DFT-r2SCAN predicts that Ni2CuO4 (C2/m, #12) has a computed band-gap energy of 0.00 eV. r²SCANh gives Ir6BiY17O36 (P1, #1) a computed band-gap energy of 3.32 eV. DFT-HSE06 gives SnGe4O10 (P-1, #2) a computed band-gap energy of 3.47 eV. DFT-HSE06 predicts that ErAsTe (Pnma) (remark: 4f levels left out) has a computed band-gap energy of 0.56 eV.